Simulation summary

Crystal & Space group & System & Theory & Result \\
\hline
C$_{20}$H$_{16}$Br$_{4}$FeS$_{8}$Se$_{8}$ & P$\bar{1}$ & uniaxial [010] strain of +1% & rVV10 & distance from hydrogen to the furthest atom in its first coordination sphere 1.100 Å \\
C28H24N2O4S4 & P-1 & at 1 GPa & r2SCAN+D3(BJ) & distance from hydrogen to the furthest atom in its first coordination sphere 1.095 Å; relative volume variation -5.959 % \\